With r2SCAN+rVV10, we obtain for MgGa2Te3Se (P1) an effective mass of electrons of 0.43 m_e.

Calculations on RaSbO₂At (Cmcm) with r2SCAN+rVV10 yield an effective mass of electrons of 0.74 m_e.